DFT results

Within rev-vdW-DF2, the reaction Ir(CH2CHCHCH2)(Cp)* → Ir(CH2CHCHCH2)* + (Cp)* on Ir(211) precovered with 5.5 H per nm² (1.82 nm² cell) (remark: the barrier may be far too high, as the path may not begin at the reactant's lowest pose; DFT didn't follow the whole path) is found to have a Ir-C distance in the transition state (breaking bond) of 2.13 Å, a magnitude of the transition state's imaginary frequency (rigid slab) of 98 cm-1, a net Bader charge on the adsorbate in the transition state of -0.10 e and a zero-point correction to the forward barrier of -0.14 eV.